According to r²SCAN, a Zn atom (bonded to 4 O at 1.89 to 2.05 Å) (the higher in coupling of 2 such) in low-density a-InGaZnO4 (ρ = 5.24 g/cm³) (defect-free, quenched sample 1) (remark: such values missed their lab check; a learned potential made the glass) has a ⁶⁷Zn quadrupolar coupling constant C_Q of 23.0 MHz and an asymmetry parameter of the nuclear quadrupole interaction of 0.36.